Calculated properties

LaLuO3 (Pnma)
functional: r2SCAN meta-GGA
V/N: 14.7 Å³ per atom

triclinic RuAg<sub>24</sub>Sb<sub>7</sub>O<sub>32</sub> (P1)
functional: r2SCAN meta-GGA
shear modulus μ: 21 GPa
elastic modulus: 58 GPa

Sc4HfN5 (Immm), interstitial He
functional: r2SCAN meta-GGA
binding energy for single-He insertion: -3.47 eV
excess volume of the cell with one added He atom over the pristine cell: 4.9 Å3
Δμ<sub>tot</sub> of the cell upon incorporation of a single He atom: 0.00 μ_B

monoclinic CoMn<sub>3</sub>B<sub>4</sub>(101) (Pm)
functional: r2SCAN meta-GGA
remark: on the MnB side of (101), O next to Mn, H to B and Mn
H<sub>2</sub>O dissociation barrier starting from the gas-phase molecule at the r2SCAN level: 0.09 eV

monoclinic Zn<sub>2</sub>MgTe<sub>3</sub>(010) (Cc)
functional: r2SCAN meta-GGA
remark: on (010), C next to Zn, H to Te
E<sub>ads</sub>(dissociated CH<sub>4</sub>, adjacent fragments, r2SCAN): 1.70 eV

tetragonal ZnCdSi<sub>2</sub>P<sub>4</sub> (I-4), interstitial Cl (Cl<sub>i</sub>)
functional: the study of a defect (r2SCAN, against HSE06's band edges)
defect formation energy at mid-gap under the most favorable growth conditions: 3.43 eV
energy to form the interstitial from its elemental reservoir at a mid-gap Fermi level: 1.71 eV

monoclinic Rh<sub>24</sub>Co<sub>23</sub>MoAs<sub>24</sub> (Pm)
functional: r2SCAN meta-GGA
computed energy band gap: 0.00 eV

rhombohedral Zn<sub>17</sub>Nb<sub>2</sub> (R-3m)
functional: r2SCAN meta-GGA
magnetic moment: 0.00 Bohr magnetons per atom